At the r2SCAN+D3(BJ)-ATM level, the Sb3Te2Se2 (010) surface (C2/m) (film 10.7 angstroms in thickness) shows a density of states within about 0.2 eV of the Fermi level of 0.267 states/eV per atom.

At the r2SCAN+D3(BJ)-ATM level, Os2SrO6 (P-31m) shows a volume of 14 Å³/atom.

According to HSE, Cd8Te3Se4S (Cm) has a formation energy of -0.7 eV/atom.

According to r²SCAN, a Zn_Pt center (next to 8 Al, 2 Cu and 1 Pt) in Al6CuNiPt2 (Cm) (1 out of 6) has a lattice constant a of 12.35 Å, a lattice constant b of 4.165 Å, a lattice constant c of 7.225 Å, a mean distance from the doped site to its 11 nearest neighbours of 2.671 Å and a change in volume per atom of 0.033 %.